First-principles data

GGA-PBEsol predicts that bromine at the Σ9 (114)[1-10] symmetric tilt grain boundary in bcc molybdenum (A = 0.84 nm² per solute) (remark: the same calculation in r2SCAN missed its lab check) has an E$_{seg}$,min (from a bulk Mo substitutional site, negative if bound) of -1.38 eV.